LaCoIn5 (P4/mmm, #123)
functional: AM05
V/N: 22.7 Å^3/atom

PtAu (P63/mmc, #194)
functional: SG4
V/N: 15.9 Å^3/atom

CsK2Br3 (P-3m1, #164)
functional: rev-vdW-DF2
V/N: 39.7 Å^3/atom

LaRuSi3 (I4mm, #107)
functional: PET-OMat-S (machine-learned potential)
V/N: 18.3 Å^3/atom